First-principles data

Crystal, Symmetry, System, Method, Remark, Result
orthorhombic GeSi3, Imm2, +0.5% biaxial strain in the (010) plane, LDA, -, elastic strain energy 0.677 meV per atom; average in-plane stress (tensile positive) 1.086 GPa
hexagonal gold nickel oxide AuNiO2, P6_3/mmc, "+3% uniaxial strain along [1-100], other dimensions held", PBEsol, doubtful, elastic strain energy 6.148 meV per atom
hexagonal zirconium mononitride, P6_3/mmc, -1.5% biaxial strain in the (0001) plane, PET-OMat-S (machine-learned potential), -, elastic strain energy 9.176 meV per atom; average in-plane stress (tensile positive) -8.230 GPa
anti-CdI2-type ditantalum carbide, -, +2.4% biaxial strain in the (0001) plane, r2SCAN, doubtful: it includes the strain energy of another functional's geometry, elastic strain energy 15.97 meV per atom
monoclinic tin silicide SnSi7, Pm, "+1.5% biaxial strain in the (100) plane, other dimensions held", HSE03, doubtful: it includes the strain energy of another functional's geometry, elastic strain energy 12.49 meV per atom
MnB2, P6/mmm, "+1.6% biaxial strain in the (0001) plane, other dimensions held", PET-OMat-S (machine-learned potential), -, elastic strain energy 9.500 meV per atom; average in-plane stress (tensile positive) 12.46 GPa
orthorhombic SnMg3Se2Te2, Pmmm, +2.25% uniaxial strain along [001], PET-OMAD-S (machine-learned potential), -, "elastic strain energy 2.840 meV per atom; σ (uniaxial, tension positive) 1.653 GPa"
monoclinic GeSiO4, Cc, -2.4% biaxial strain in the (001) plane, PET-MAD-S 1.6 (machine-learned potential), -, elastic strain energy 3.808 meV per atom; average in-plane stress (tensile positive) -1.685 GPa
tetragonal diruthenium trisilicide, P-4c2, "-4.5% uniaxial strain along [001], other dimensions held", PET-MAD-S 1.6+D3(BJ) (machine-learned potential), -, "elastic strain energy 27.00 meV per atom; σ (uniaxial, tension positive) -15.04 GPa"
monoclinic Cd3SeTe2, C2, -1.5% biaxial strain in the (001) plane, PET-OMAD-S (machine-learned potential), -, elastic strain energy 2.338 meV per atom; average in-plane stress (tensile positive) -0.869 GPa
cubic Ti-V compound TiV2, Fd-3m, -1.5% uniaxial strain along [111], MEAM (force field), -, "elastic strain energy 1.866 meV per atom; σ (uniaxial, tension positive) -2.665 GPa"
monoclinic Pb5Se3Te2, C2/m, -0.8% biaxial strain in the (0001) plane, PBEsol, -, elastic strain energy 0.821 meV per atom; average in-plane stress (tensile positive) -0.544 GPa